{"formula": "(11-20) CoPt2Ni2Si4 surface", "sg": "P3m1", "case": "7.8 Å slab", "xc": "HSE06", "theoretical band gap [eV]": 0.0}
{"formula": "KCrO2", "sg": "P6_3/mmc", "xc": "HSE06", "remark": "not the ground state", "theoretical band gap [eV]": 4.2}
{"formula": "Ca6S5", "sg": "C2/m", "case": "(010) surface, 6.0 Å film", "xc": "r2SCAN", "theoretical band gap [eV]": 1.1}
{"formula": "(110) ScTiO surface", "sg": "P4/nmm", "case": "6.6 Å slab", "xc": "HSE06", "theoretical band gap [eV]": 0.0}
{"formula": "CaScSe2", "case": "(100) film, about 8 Å thick ({110} on the underlying cubic axes), with Sr for the outermost Ca", "xc": "r2SCAN", "theoretical band gap [eV]": 0.0}
{"formula": "Bi2SbTe4", "sg": "Imma", "xc": "HSE06", "theoretical band gap [eV]": 0.0}
{"formula": "RhAu4", "case": "thin film exposing the (101) face, thickness ≈ 10 Å, indexed as {531} in the underlying cubic cell, Pt substituted for the outermost Au", "xc": "HSE06", "theoretical band gap [eV]": 0.0}
{"formula": "Y6CSe3S2", "sg": "C2/m", "xc": "OFR2", "theoretical band gap [eV]": 0.0}
{"formula": "(100) K2CdGeO4 surface", "sg": "I-4", "case": "8.8 Å slab", "xc": "LDA", "theoretical band gap [eV]": 1.9}
{"formula": "(100) Hg5Se2Te3 surface", "sg": "I-4m2", "case": "9.0 Å slab", "xc": "r2SCAN", "theoretical band gap [eV]": 0.8}
{"formula": "Ca2H3Cl", "sg": "P-3m1", "xc": "HSE06", "theoretical band gap [eV]": 2.5}
{"formula": "(100) ZrNiCuSi2 surface", "sg": "I-4m2", "case": "3.7 Å slab", "xc": "HSE06", "theoretical band gap [eV]": 0.0}
{"formula": "AgTaO3", "sg": "P4/mbm", "xc": "GW (G0W0@r2SCAN)", "theoretical band gap [eV]": 3.3}
{"formula": "(11-20) Y2Cu2GeSn surface", "sg": "P3m1", "case": "4.4 Å slab", "xc": "r2SCAN", "remark": "doubtful: the gap is so narrow that the bands may be crossed or inverted", "theoretical band gap [eV]": 0.1}
{"formula": "Ca2AgAuAs2", "sg": "P-6m2", "case": "(11-20) surface, 8.8 Å film", "xc": "r2SCAN+SOC", "theoretical band gap [eV]": 0.8}
{"formula": "Ni2AuIn4", "sg": "R-3m", "case": "(10-11) surface, 10.7 Å film", "xc": "HSE12s", "theoretical band gap [eV]": 0.0}